With PBEsol ΔSCF on r2SCAN+rVV10 geometries, we obtain for a Zr atom (in Cl2H2NZr; bonded to N and 2 Cl, and to 2 O of the surface) of the adsorbed product of the step O-ZrCl3* + NH3 → O-ZrCl2(NH2)* + HCl (earlier: ZrCl4 binds at O-H and loses Cl as HCl) on α-cristobalite SiO2 (101) with silanol number αOH = 4.9 nm⁻² (single silanols) (surface concentration Γ = 0.61 nm⁻²) (remark: not checked against measurements; the product may have lower forms; less sure for a transition metal in a compound) a XPS chemical shift of Zr 3d5/2 vs. Zr bonded to 4 Cl in ZrCl4(g) of -1.15 eV.

Calculations on a Ga atom (bonded to 4 O; 3.65 Å from the defect) at an O vacancy holding one H (charge -1; as H on metal; the missing O was bonded to 2 In and 1 Ga; nearest metals In at 1.9 Å, In at 2.5 Å, Ga at 3.1 Å, Ga at 3.7 Å and Ga at 3.8 Å) in InGaZnO4 in the amorphous state with LAK on r2SCAN geometries (remark: such values missed their lab check; a learned potential made the glass; it may ionize in a larger cell; metals trap two of the electrons, and in HSE06 such forms are almost never as stable as charge +1) yield a quadrupole interaction constant C_Q of the ⁷¹Ga nucleus of -14.6 MHz.